DFT results

formula & case & method & inward force on the departing fragment at 13.2 fs [eV/Å] & inward force on the departing fragment at 23.99 fs [eV/Å] & inward force on the departing fragment at 36.86 fs [eV/Å] & inward force on the departing fragment at 52.11 fs [eV/Å] & inward force on the departing fragment at 67.51 fs [eV/Å] & inward force on the departing fragment at 87.31 fs [eV/Å] \\
\hline
surface obtained by adding 21.5 H atoms per nm² to bare Mo(110) & recoil ejection of MoH from the surface, kick along the outward normal to the group MoH as a whole with ligands that it shared with its neighbours, which has 10 Mo-Mo, 3 Mo-H and 1 H-Mo bonds to the surface and whose Mo lies 1.17 Å below the highest atom, 0.84 nm² cell at 0 K, one trajectory after a recoil of 10.29 eV, the departing fragment being the kicked atoms with any ligands that hung on them, less any that have broken away & r2SCAN molecular dynamics & 3.25 & 1.36 & 2.46 & 2.32 & 3.17 & 3.50 \\